Simulation summary

MACE-MPA-0 (machine-learned potential) gives CrMoN2 (P-3m1) (+0.5% biaxial strain in the (10-10) plane) an energy relative to the unstrained cell of 1.043 meV/atom and a mean in-plane stress, positive in tension of 3.649 GPa.
PET-OMat-S (machine-learned potential) gives ordered Zr0.5Ti0.5Si (Pmn2_1) (uniaxially strained by +1.5% along [100]) an energy relative to the unstrained cell of 1.743 meV/atom and a uniaxial stress, positive in tension of 2.377 GPa.
PET-OMat-S (machine-learned potential) predicts that ordered Sn0.125Si0.875C (Cm) (uniaxially strained by -3% along [001]) has an energy relative to the unstrained cell of 12.39 meV/atom and a uniaxial stress, positive in tension of -11.96 GPa.
MACE-MPA-0 (machine-learned potential) gives ordered Mg0.5Zn0.5O (R-3m) (uniaxially strained by -1% along [11-20]) an energy relative to the unstrained cell of 0.715 meV/atom and a uniaxial stress, positive in tension of -2.330 GPa.
MACE-MPA-0 (machine-learned potential) gives tetragonal RuSrO3 (I4/mcm) (-1.6% (100) biaxial strain) an energy relative to the unstrained cell of 4.625 meV/atom and a mean in-plane stress, positive in tension of -3.733 GPa.
PBEsol predicts that CuAu-ordered GaP0.5As0.5 (uniaxially strained by -0.5% along [001]) has an energy relative to the unstrained cell of 0.166 meV/atom and a uniaxial stress, positive in tension of -0.438 GPa.
PBEsol predicts that BaMg2Pb2 (P4/nmm) (+0.75% biaxial strain in the (001) plane) has an energy relative to the unstrained cell of 0.569 meV/atom and a mean in-plane stress, positive in tension of 0.424 GPa.
PBE predicts that Ca3PSb (Pmm2) (-0.75% biaxial strain in the (010) plane) has an energy relative to the unstrained cell of 0.688 meV/atom and a mean in-plane stress, positive in tension of -0.376 GPa.
vdW-DF-C09 gives MgGeN2 (R-3m) (-1% biaxial strain in the (0001) plane) an energy relative to the unstrained cell of 3.228 meV/atom and a mean in-plane stress, positive in tension of -5.395 GPa.
PBEsol predicts that rhombohedral GeTe (ε_biax = -2.4% in the (10-10) plane, all other strains zero) (remark: doubtful) has an energy relative to the unstrained cell of 12.23 meV/atom.
PBE gives intermetallic Mg2AuIn (Pmm2) (-1% (010) biaxial strain) (remark: doubtful) an energy relative to the unstrained cell of 1.020 meV/atom.
PBE+D3(BJ) predicts that CuP2SbSe6 (P-31c) (+1.6% (11-20) biaxial strain) has an energy relative to the unstrained cell of 1.699 meV/atom and a mean in-plane stress, positive in tension of 0.733 GPa.
MACE-MPA-0 (machine-learned potential) gives intermetallic NiCuAl2 (P4/mmm) (-1% (100) biaxial strain) an energy relative to the unstrained cell of 0.867 meV/atom and a mean in-plane stress, positive in tension of -1.067 GPa.
optB88-vdW gives Hf2TiSiO8 (I-4m2) (+1.2% uniaxial strain along [110]) an energy relative to the unstrained cell of 0.749 meV/atom and a uniaxial stress, positive in tension of 1.763 GPa.
GFN1-xTB (tight binding) predicts that ordered Si2.25Ge0.75N4 (P1) (-1% (100) biaxial strain) has an energy relative to the unstrained cell of 2.287 meV/atom and a mean in-plane stress, positive in tension of -3.136 GPa.
PET-OMAD-S (machine-learned potential) predicts that BiScO2Te (I4mm) (-3% (110) biaxial strain) has an energy relative to the unstrained cell of 19.43 meV/atom and a mean in-plane stress, positive in tension of -6.054 GPa.
MACE-MPA-0 (machine-learned potential) predicts that SiGe (P3m1) (+3% biaxial strain in the (11-20) plane, other dimensions held) has an energy relative to the unstrained cell of 21.27 meV/atom and a mean in-plane stress, positive in tension of 4.834 GPa.
PBEsol gives Cd4SSe2Te (P3m1) (+1% biaxial strain in the (0001) plane) an energy relative to the unstrained cell of 1.100 meV/atom and a mean in-plane stress, positive in tension of 0.752 GPa.
MACE-MPA-0 (machine-learned potential) gives intermetallic MoPb2 (P6_422) (under uniaxial strain of -2.25% in the [1-100] direction, other dimensions fixed) an energy relative to the unstrained cell of 3.847 meV/atom and a uniaxial stress, positive in tension of -2.626 GPa.
PBEsol gives SnAl2GeO6 (R3) (+2.4% biaxial strain in the (0001) plane) an energy relative to the unstrained cell of 14.35 meV/atom and a mean in-plane stress, positive in tension of 9.358 GPa.
PBEsol gives Ru2GeSi (P21) (+4.5% uniaxial strain along [100]) an energy relative to the unstrained cell of 12.80 meV/atom and a uniaxial stress, positive in tension of 6.441 GPa.
SevenNet-l3i5 (machine-learned potential) predicts that an isolated sheet of Re2TaS5Se (uniaxially strained in-plane by +1.2%, normal to a shortest lattice vector) has an energy relative to the unstrained cell of 0.987 meV/atom and a uniaxial stress, positive in tension of 0.889 N/m.
r2SCAN gives InGaO3 (indium gallium oxide) (R3c) (+0.8% (11-20) biaxial strain) an energy relative to the unstrained cell of 1.165 meV/atom and a mean in-plane stress, positive in tension of 2.315 GPa.
PET-OMat-S (machine-learned potential) predicts that HfNbN2 (hafnium niobium nitride) (P-6m2) (ε_biax = +1.5% in the (0001) plane, all other strains zero) has an energy relative to the unstrained cell of 10.37 meV/atom and a mean in-plane stress, positive in tension of 9.489 GPa.